Computed values

| formula | symmetry | case | method | remark | result |
|---|---|---|---|---|---|
| pair of neutral S and Ru atoms in vacuum | - | zero of energy at infinitely separated atoms, lowest electronic state obtained | scalar-relativistic PBE0 | not checked against measurements | interaction energy at a separation of 1.2 Å 36.73 eV; interaction energy at a separation of 1.3 Å 21.28 eV; interaction energy at a separation of 1.4 Å 11.49 eV; interaction energy at a separation of 1.5 Å 5.378 eV; interaction energy at a separation of 1.6 Å 1.617 eV; interaction energy at a separation of 1.8 Å -2.670 eV |
| perovskite modification of SrSnO<sub>3</sub> | - | P-1 phase, (110) film, biaxial strain of 0%, a ≤ b in pseudocubic notation | DFT (PBEsol) | the same calculation in PBEsol on the r2SCAN+rVV10 structure missed its lab check; functionals give different space groups | high-frequency dielectric constant along a 4.48; b-axis optical permittivity 4.49; optical-frequency dielectric constant for E ∥ c 4.49 |
| gas-phase reaction TiCpF3 → TiCpF2 + F | - | - | r2SCAN-D4//PBE0-D3(BJ) | - | bond strength as the dissociation enthalpy at T = 298 K 545.3 kJ mol⁻¹ |
| wurtzite-type GaN with scandium substituted on 33.3% of the cation sites | - | (0001) layer biaxially strained by -1%, one Ga<sub>32</sub>Sc<sub>16</sub>N<sub>48</sub> quasirandom cell, no configurational averaging | DFT-LDA | the same calculation in HSE06 missed its lab check | calculated bandgap energy (counting any defect levels) 2.82 eV |
| Ni-doped Σ9 (114)[1-10] symmetric tilt grain boundary in bcc Mo | - | taking the place of molybdenum atoms, 1.19 solute atoms per square nanometre | PBEsol + Landauer transport | the same calculation in r2SCAN missed its lab check on pure metals' clean boundaries | RA_doped − RA_clean -0.008 fΩ m²; AR 0.833 fΩ m²; mean probability of electron backscattering at the interface 51.4 %; areal Landauer conductance 0.6169 ×10¹⁵ S/m² |
| HCO(ads) → CO(ads) + H(ads) on CoSi(100) with mixed Co/Si termination | - | - | r2SCAN+rVV10//rev-vdW-DF2 | the same calculation in rev-vdW-DF2 missed its lab check; the saddle is mainly another motion than the bond's breaking; the slab's lower magnetic state isn't used | activation energy from the adsorbed reactant 0.61 eV |
| Rh7B3 | P63mc | r2SCAN structure | r2SCAN+SOC + Boltzmann transport with a constant mean free path | not checked against measurements | transverse orbital magnetoresistance Δρ/ρ at Bλ = 100 T nm (averaged over three axes) 4.3 %; transverse orbital magnetoresistance Δρ/ρ at Bλ = 1000 T nm (averaged over three axes) 65 %; relative resistivity change from orbital motion in a longitudinal magnetic field, averaged over three axes at Bℓ = 100 T nm 1.1 %; relative resistivity change from orbital motion in a longitudinal magnetic field, averaged over three axes at Bℓ = 1000 T nm 13 % |
| one N atom replacing one O atom in amorphous In-Ga-Zn oxide (In:Ga:Zn atomic ratio 3:1:1) | - | where the removed O had bonds to Ga (1.86 Å), Zn (2.06 Å) and In (2.34 and 2.48 Å) | HISS | a learned potential made the glass; not checked against measurements, and a related check on crystals missed; one site in one model | incorporation energy of ½N<sub>2</sub> into the O vacancy (initial charge 0, final charge -1, Fermi energy at the CBM, negative if exothermic) -0.06 eV; incorporation energy of ½N<sub>2</sub> into the O vacancy (initial charge +2, final charge -1, Fermi energy at the CBM, negative if exothermic) 1.42 eV |
| decomposition of surface-bound Al(CH<sub>3</sub>O)I to surface-bound AlI and CH<sub>3</sub>O on aluminum-terminated Al<sub>3</sub>Ta(110) | - | - | harmonic transition-state theory on rev-vdW-DF2 | this method missed its lab check on barriers; the surface itself rearranges; the saddle has no imaginary mode on a rigid slab | log10 of the backward rate constant in site⁻¹ s⁻¹ at 300 °C and unit coverages 11.8 |
| gas-phase dissociative ionization e⁻ + SiH3CH2SiH2Me → SiH3CH2SiHCH3 + H⁺ + 2 e⁻ | - | parent molecule: 1,3-disilabutane | B2GP-PLYP-D3(BJ)//ωB97X-D3(BJ) | not checked against measurements | 0 K thermochemical limit for the reaction 17.42 eV |
| HF-treated TiO<sub>2</sub> anatase (101) (bare before treatment, 3.4 HF/nm² adsorbed) | - | removal of one surface atom as H2O(g), A = 1.16 nm² per surface cell | RPBE//r2SCAN+rVV10 | not checked against measurements; a rebuilt layer, which a real surface needn't reach; an upper bound | minimum removal energy over the sites sampled, any ligands coming from the surface 0.53 eV |
| the gas-phase reaction Cd(NEtMe)2 → CdH(NEtMe) + MeN=CHMe | - | - | transition-state theory on ωB97M-V//PBE0-D3(BJ) | not checked against measurements | common logarithm of the unimolecular rate coefficient in the high-pressure limit (s⁻¹), 200 °C -5.8; common logarithm of the unimolecular rate coefficient in the high-pressure limit (s⁻¹), 300 °C -2.5; common logarithm of the unimolecular rate coefficient in the high-pressure limit (s⁻¹), 400 °C -0.1 |